Computed values

r2SCAN predicts that Ca<sub>2</sub>AgZn [P2<sub>1</sub>/m, No. 11] has a states at the Fermi level of 0.65 per eV per atom. r2SCAN gives HfGeSi [Cmcm, No. 63] an interband ε2 (0.5 eV) of 23, an interband ε2 (0.75 eV) of 27, an interband ε2 (1 eV) of 29, an interband ε2 (1.25 eV) of 25, an interband ε2 (1.5 eV) of 22 and an interband ε2 (2 eV) of 23. r2SCAN+rVV10 predicts that Rb3PbPu3S8 [R-3m] has an electrons per atom (filled shells, Pu 5f) of 5.1, a band centre from the Fermi level (filled shells, Pu 5f) of -1.59 eV, an electrons per atom (filled shells, S 3p) of 4.6 and a band centre from the Fermi level (filled shells, S 3p) of -2.54 eV. r2SCAN+rVV10 shifted to the HSE06 gap gives C<sub>13</sub>H<sub>12</sub>N<sub>2</sub>O<sub>4</sub> [P2<sub>1</sub>, No. 4] a refractive index at 589 nm (at 15° from a) of 1.62, a refractive index at 589 nm (at 18° from c) of 1.91 and a refractive index at 589 nm (along b) of 1.93. HSE06 predicts that SmBiO<sub>4</sub> [C2/c, No. 15] (remark: 4f levels left out) has a computed least direct gap of 2.34 eV, a computed band gap with spin-orbit coupling of 2.28 eV and a computed least direct gap with spin-orbit coupling of 2.36 eV. r2SCAN gives YSc<sub>2</sub>B<sub>6</sub> [P6/mmm, No. 191] a field gradient Vzz (B) of -0.51 ×10²¹ V/m², a field gradient's asymmetry (B) of 0.90, a quadrupole coupling size (B) of 0.498 MHz and a highest NQR line (B) of 0.281 MHz. r2SCAN gives Ba6ZnIn3 [P21/m] an electrons per atom (filled shells, In 5p) of 3.0 and a band centre from the Fermi level (filled shells, In 5p) of -1.04 eV. r2SCAN+U predicts that K<sub>2</sub>Fe<sub>2</sub>O(BO<sub>3</sub>)<sub>2</sub> [P321, No. 150] has a field gradient Vzz (B) of 2.62 ×10²¹ V/m², a field gradient's asymmetry (B) of 0.01, a quadrupole coupling size (B) of 2.57 MHz and a highest NQR line (B) of 1.28 MHz.